Simulation summary

compound & space group & system & method & result \\
\hline
orthorhombic BFeNi & No. 69 & -1.5% (100) biaxial strain, out-of-plane dimension fixed & DFT-PBEsol & average nearest-neighbor distance 2.092 Å; d$_{min}$(Ni–first shell) 2.086 Å; longest Ni–X distance (X = first-shell neighbor) 2.086 Å \\
trigonal ordered In$_{0.25}$Ga$_{0.75}$Te$_{0.125}$Se$_{0.875}$ & No. 156 & shear strain of +3.6% between the [1$\bar{1}$00] and [0001] directions & PBE+D3(BJ) & average nearest-neighbor distance 2.527 Å; d$_{min}$(In–first shell) 2.620 Å; longest In–X distance (X = first-shell neighbor) 2.628 Å \\